Computed values

orthorhombic Ba3Sr4O7 (Immm, orthorhombic)
functional: DFT-HSE06
remark: doubtful: it includes the strain energy of another functional's geometry
enthalpy of formation: -2.64 eV/atom

tetragonal Hf2CuH2 (I4/mmm, tetragonal)
functional: DFT-HSE06
remark: doubtful: it relaxed to a cell whose proportions differ from the given one's by over 8%
enthalpy of formation: -0.34 eV/atom

HfNbZnIn (P4mm)
functional: DFT (LDA)
enthalpy of formation: -0.14 eV/atom

trigonal Hg3Mg3Se5Te (P3m1, trigonal)
functional: DFT-PBEsol
enthalpy of formation: -0.64 eV/atom

rhombohedral ordered In0.4Al0.6Sb (R3m, rhombohedral)
functional: DFT-r2SCAN
enthalpy of formation: -0.24 eV/atom

hexagonal LiSr2AgAs2 (P-6m2, hexagonal)
functional: DFT-HSE06
remark: doubtful: it includes the strain energy of another functional's geometry
enthalpy of formation: -1.03 eV/atom

Ti6SnTe2 (P-62m)
functional: SCAN
enthalpy of formation: -0.42 eV/atom

cubic ZnCuSi (F-43m, cubic)
functional: DFT-r2SCAN
enthalpy of formation: 0.09 eV/atom

SrCdAsI (R-3m)
functional: DFT (LDA)
remark: doubtful: it includes the strain energy of another functional's geometry
enthalpy of formation: -1.14 eV/atom

tetragonal TiTaCu2Ge4 (P4mm, tetragonal)
functional: r²SCAN-L
remark: doubtful: it includes the strain energy of another functional's geometry
enthalpy of formation: -0.21 eV/atom

tetragonal ZrAgAl2 (P4/mmm, tetragonal)
functional: PET-MAD-S 1.6 (machine-learned potential)
enthalpy of formation: -0.41 eV/atom

trigonal AgTlGeF6 (P312, trigonal)
functional: DFT-PBEsol
enthalpy of formation: -2.01 eV/atom

La2Al2Se3S (Pm)
functional: DFT (LDA)
remark: doubtful: it includes the strain energy of another functional's geometry
enthalpy of formation: -1.40 eV/atom

rhombohedral InGa3BSb5 (R3m, rhombohedral)
functional: rMS-RPBEl
enthalpy of formation: 0.09 eV/atom

trigonal Pt3SSe3Te2 (P3m1, trigonal)
functional: r²SCAN+D3(BJ)
enthalpy of formation: -0.40 eV/atom

orthorhombic CaMgRh2O2 (Fmmm, orthorhombic)
functional: DFT-PBEsol
enthalpy of formation: -1.04 eV/atom

CdHg2S3 (Cc)
functional: DFT-r2SCAN
enthalpy of formation: -0.42 eV/atom

Ta3In (Cmmm)
functional: DFT (LDA)
remark: doubtful: it includes the strain energy of another functional's geometry
enthalpy of formation: 0.08 eV/atom

monoclinic MnHgSeTe (Cm, monoclinic)
functional: WC
remark: doubtful: it includes the strain energy of another functional's geometry
enthalpy of formation: -0.13 eV/atom

rhombohedral Sn4As7N (R3, rhombohedral)
functional: DFT-r2SCAN
enthalpy of formation: 0.12 eV/atom

cubic LiTiPdTl (F-43m, cubic)
functional: DFT-r2SCAN
enthalpy of formation: -0.33 eV/atom

Na2MgZnAs2 (P-4m2)
functional: PET-OMat-S (machine-learned potential)
enthalpy of formation: -0.41 eV/atom

monoclinic GaAlB2P4 (Cm, monoclinic)
functional: DFT-PBEsol
enthalpy of formation: -0.29 eV/atom

rhombohedral ordered PtSi0.75Ge0.25 (R3m, rhombohedral)
functional: MS-PBEl
enthalpy of formation: -0.48 eV/atom